Crystal	Space group	Functional	Result
HfNi4Au	F-43m	r2SCAN	5d orbital population per Hf atom (occupied states) 3.2; normalized first moment of the occupied Hf 5d projected density of states about E_F -3.04 eV; 3d orbital population per Ni atom (occupied states) 8.9; normalized first moment of the occupied Ni 3d projected density of states about E_F -1.93 eV; 5d orbital population per Au atom (occupied states) 9.6; normalized first moment of the occupied Au 5d projected density of states about E_F -5.24 eV
ordered NbSe0.5S1.5	P3m1	r2SCAN+rVV10	4d orbital population per Nb atom (occupied states) 4.0; 4p orbital population per Se atom (occupied states) 4.3; normalized first moment of the occupied Se 4p projected density of states about E_F -2.88 eV; 3p orbital population per S atom (occupied states) 4.4; normalized first moment of the occupied S 3p projected density of states about E_F -3.28 eV
Ga1 Ni1 Pd1 Pt1	F-43m	r2SCAN	4s orbital population per Ga atom (occupied states) 1.2; normalized first moment of the occupied Ga 4s projected density of states about E_F -7.67 eV; 4p orbital population per Ga atom (occupied states) 2.3; normalized first moment of the occupied Ga 4p projected density of states about E_F -4.48 eV
La2 Rh4 Sb3 Zn1	P-4m2	r2SCAN	5d orbital population per La atom (occupied states) 2.2; normalized first moment of the occupied La 5d projected density of states about E_F -2.48 eV; 4f orbital population per La atom (occupied states) 0.2; normalized first moment of the occupied La 4f projected density of states about E_F -1.82 eV; 4d orbital population per Rh atom (occupied states) 8.5; normalized first moment of the occupied Rh 4d projected density of states about E_F -2.56 eV
L21 YAg2In	-	r2SCAN	4d orbital population per Y atom (occupied states) 2.3; normalized first moment of the occupied Y 4d projected density of states about E_F -2.30 eV; 4d orbital population per Ag atom (occupied states) 9.7; normalized first moment of the occupied Ag 4d projected density of states about E_F -5.22 eV; 5s orbital population per In atom (occupied states) 1.2; normalized first moment of the occupied In 5s projected density of states about E_F -6.00 eV
S1 Sn6 Te5	C2/m	r2SCAN+rVV10	5s orbital population per Sn atom (occupied states) 1.9; normalized first moment of the occupied Sn 5s projected density of states about E_F -6.70 eV; 5p orbital population per Sn atom (occupied states) 1.9; 5s orbital population per Te atom (occupied states) 1.8; normalized first moment of the occupied Te 5s projected density of states about E_F -11.90 eV; 5p orbital population per Te atom (occupied states) 4.3
La2ScPd3Ge4	P-4m2	r2SCAN	4d orbital population per Pd atom (occupied states) 9.2; normalized first moment of the occupied Pd 4d projected density of states about E_F -3.52 eV; 4s orbital population per Ge atom (occupied states) 1.4; normalized first moment of the occupied Ge 4s projected density of states about E_F -8.51 eV; 4p orbital population per Ge atom (occupied states) 2.9; normalized first moment of the occupied Ge 4p projected density of states about E_F -2.67 eV
Ga2 In2 La1	I4/mmm	r2SCAN	5p orbital population per In atom (occupied states) 1.9; normalized first moment of the occupied In 5p projected density of states about E_F -3.99 eV; 4s orbital population per Ga atom (occupied states) 1.1; normalized first moment of the occupied Ga 4s projected density of states about E_F -6.72 eV; 4p orbital population per Ga atom (occupied states) 2.2; normalized first moment of the occupied Ga 4p projected density of states about E_F -3.41 eV
La5 Ni2 Pd5	C2/m	r2SCAN	4d orbital population per Pd atom (occupied states) 9.2; normalized first moment of the occupied Pd 4d projected density of states about E_F -3.34 eV
Ba3Y2NpO9	Immm	r2SCAN+U	5f orbital population per Np atom (occupied states) 3.6; centroid of the occupied Np 5f PDOS (E_VBM = 0) -1.96 eV; 2p orbital population per O atom (occupied states) 4.9; centroid of the occupied O 2p PDOS (E_VBM = 0) -2.05 eV
K2 O6 Sc2 Sn1	C2/m	r2SCAN	3p orbital population per K atom (occupied states) 6.0; centroid of the occupied K 3p PDOS (E_VBM = 0) -11.88 eV; 3d orbital population per Sc atom (occupied states) 1.2; centroid of the occupied Sc 3d PDOS (E_VBM = 0) -1.97 eV; 5s orbital population per Sn atom (occupied states) 0.6; centroid of the occupied Sn 5s PDOS (E_VBM = 0) -5.53 eV
P2 Sc3 Te1	P6_3/mmc	r2SCAN	3d orbital population per Sc atom (occupied states) 1.9; normalized first moment of the occupied Sc 3d projected density of states about E_F -2.97 eV; 3p orbital population per P atom (occupied states) 4.1; normalized first moment of the occupied P 3p projected density of states about E_F -3.27 eV; 5s orbital population per Te atom (occupied states) 1.7; normalized first moment of the occupied Te 5s projected density of states about E_F -12.17 eV
Ir9 Rh1 V2	P4/mmm	r2SCAN	3d orbital population per V atom (occupied states) 3.8; normalized first moment of the occupied V 3d projected density of states about E_F -2.62 eV; 4d orbital population per Rh atom (occupied states) 8.2; normalized first moment of the occupied Rh 4d projected density of states about E_F -3.24 eV; 5d orbital population per Ir atom (occupied states) 7.8; normalized first moment of the occupied Ir 5d projected density of states about E_F -3.77 eV
TiNbPdCu	P4mm	r2SCAN	3d orbital population per Cu atom (occupied states) 9.6; normalized first moment of the occupied Cu 3d projected density of states about E_F -3.48 eV
Al1 Co8 Sc3	R3m	r2SCAN	3d orbital population per Sc atom (occupied states) 2.0; normalized first moment of the occupied Sc 3d projected density of states about E_F -2.32 eV; 3d orbital population per Co atom (occupied states) 7.8; normalized first moment of the occupied Co 3d projected density of states about E_F -2.65 eV; 3p orbital population per Al atom (occupied states) 2.6; normalized first moment of the occupied Al 3p projected density of states about E_F -3.58 eV
Hf1 Pd1 Pt2	P4/mmm	r2SCAN	5d orbital population per Hf atom (occupied states) 2.8; normalized first moment of the occupied Hf 5d projected density of states about E_F -4.60 eV; 4d orbital population per Pd atom (occupied states) 9.2; normalized first moment of the occupied Pd 4d projected density of states about E_F -4.24 eV; 5d orbital population per Pt atom (occupied states) 9.0; normalized first moment of the occupied Pt 5d projected density of states about E_F -4.45 eV